First-principles data

According to HSE06, GaVO4 (Cmcm) (wavelength: 168) has a refractive index n at 168 nm from the HSE06 band structure of 2.45 and a birefringence Δn (λ = 168 nm, HSE06 bands) of 0.387.